compound & symmetry & system & functional & remark & result & lab value \\
\hline
monoclinic Bi2La & No. 12 & - & r2SCAN & - & logarithmic moment ω_log of the Eliashberg spectral function at the r2SCAN level 7.5 meV; clean-limit London penetration depth (r2SCAN) 51 nm; coherence length ξ of the defect-free superconductor calculated with the r2SCAN functional 2076 nm; twice the first moment of the Eliashberg function α²F(ω) in r2SCAN 36 meV² & - \\
orthorhombic Th2BiLa2O3NTe & No. 17 & temperature: 300 & Boltzmann equation in PET-MAD, on a structure that the potential relaxed and DFT didn't & - & relative coherence contribution to the lattice thermal conductivity at 300 K (BTE, machine-learned potential) 4.00 %; four-phonon scattering fraction for heat-carrying phonons at 300 K (BTE, MLIP) 8.0 %; cutoff MFP giving half of the total lattice thermal conductivity at 300 K by the BTE with a machine-learned force field 40.3 nm; MLIP lattice thermal conductivity in the a direction at 300 K from the phonon BTE 2.59 W/m-K; BTE-calculated LTC along the b axis at 300 K using a machine-learning force field (MLFF) 8.38 W/m-K; κL along c at 300 K (MLIP-BTE) 8.53 W/m-K & - \\
GaTi3Ge3TaO16 & Cmmm & temperature: 300 & Boltzmann equation in the hybrid HSE06 & - & mode-averaged phonon linewidth normalized by frequency at 300 K with the HSE06 hybrid functional 2.8 % & - \\
cubic Al5CuS8 & No. 216 & temperature: 300 & HSE06 & - & HSE06 κph(300 K) along the crystallographic c axis from the Peierls–Boltzmann equation 7.70 W/m-K & - \\
hexagonal Al3BC & No. 194 & - & DD-r2SCANH & - & DD-r²SCANH direct–fundamental gap difference Eg,dir − Eg 1.31 eV & - \\
monoclinic VMg3O4 & No. 13 & - & r2SCAN+U & - & mean free path at which the normalized cumulative κph reaches 0.5 at 300 K in r²SCAN+U BTE calculations 43.8 nm; four-phonon scattering fraction for heat-carrying modes at 300 K from the Boltzmann transport equation with r2SCAN+U 5.6 % & - \\
tetragonal Sn3Ga8Te17 & No. 75 & - & r2SCAN+rVV10 & - & calculated Kane parameter Ep for the transition across the lowest direct bandgap 2.47 eV & - \\
MgHfH4 & R3m & - & r2SCAN & - & calculated density 6.67 g/cm³; decomposition energy ΔEd (compound minus competing phases) 19 meV atom⁻¹; cohesive energy Ec 3.33 eV per atom; DOS at EF 0.09 per eV per atom & - \\
monoclinic AgGeSbSe3 & No. 9 & (1 1 0) face & r2SCAN & - & surface energy 0.33 J/m² & - \\
rhombohedral lead molybdenum sulfide & No. 148 & - & r2SCAN & - & formation energy -0.80 eV per atom & - \\
orthorhombic cesium orthovanadate & No. 62 & - & r2SCAN & - & cell volume per atom 23.2 Å³ per atom & - \\
rhombohedral Co2Fe5 & No. 166 & - & r2SCAN & - & formation energy -0.15 eV per atom & - \\
hexagonal BeSc4B3O2 & No. 187 & (10-14) face & r2SCAN & - & surface energy 1.84 J/m² & - \\
BaIr2P2 & I4/mmm & - & r2SCAN & - & modulus of rigidity (G) 56 GPa; tensile modulus 144 GPa & - \\
monoclinic In7BiSb2Te6 & No. 5 & - & HSE06 & - & formation energy -0.34 eV per atom & - \\
tetragonal iron(III) tantalate & No. 109 & - & r2SCAN+U, with HSE06's ε∞ & - & maximum thickness-extensional electromechanical coupling k_t² 0.2 %; piezoelectric voltage coefficient g33 along the direction of its maximum 4.5 mV m/N; max. harvester FoM e31,f²/ε 0.0 GPa; maximum thickness-shear mode (TSM) coupling k² 0.1 % & - \\
orthorhombic Li4ON2 & No. 44 & - & r2SCAN & - & B0 44 GPa & - \\
monoclinic Zr8N7 & No. 12 & - & r2SCAN, for the best-conducting or the mean polarisation & above a zero of ε1 at 3.63 eV that is too damped to count & lowest plasmon excitation energy (polarization-averaged or polarized along the best-conducting direction) 15.15 eV & - \\
orthorhombic CuSbTeSe & No. 62 & temperature: 600, bands: hse06, carriers: electrons, doping: 19 & r2SCAN's bands fitted to HSE06's (with spin-orbit coupling) & - & band gap used in the calculation (HSE06 with spin-orbit coupling) 0.77 eV & - \\
cubic Bi3Y5O12 & No. 229 & - & HSE06 & - & calculated band gap Eg 3.83 eV & - \\
triclinic NaPTeO5 & No. 2 & - & the Bethe-Salpeter equation (on r2SCAN's bands) & - & BSE binding energy of the lowest singlet exciton 1.007 eV; exciton singlet–triplet splitting 590.6 meV; oscillator strength of the first bright exciton along its strongest polarization direction 3.9 per nm³; total oscillator strength of the first bright excitonic transition 1.31 per nm³; energy of the first non-dark singlet exciton relative to the lowest singlet 201 meV; splitting between the lowest singlet and the lowest bright exciton 201 meV & - \\
monoclinic VTiZnLiN4 & No. 7 & - & r2SCAN & - & modulus of rigidity (G) 62 GPa; tensile modulus 162 GPa & - \\
hexagonal SmHS & No. 194 & - & r2SCANh & - & calculated density 6.28 g/cm³; decomposition energy ΔEd (compound minus competing phases) -94 meV atom⁻¹ & - \\
rhombohedral BTO & No. 160 & - & HSE06 & - & calculated Eg^dir 4.35 eV & BaTiO3 (tetragonal, P4mm): smallest direct gap 3.05 eV (single crystal, 298 K, from k^2 extrapolation, optical absorption edge) \\